Simulation summary

a free-standing (211) film of 5 cation layers cut from antipolar orthorhombic (Pbca) ZrO2, indexed on a 10.1 × 5.3 × 5.1 Å cell, with 4 × (O replaced by 2 F) on each face per 91 Å² cell
functional: r²SCAN+rVV10
remark: not checked against measurements
cation sublattice layer spacing L1–L2 (L1 at the surface, both faces averaged): 2.960 Å
cation sublattice layer spacing L2–L3 (L1 at the surface, both faces averaged): 2.958 Å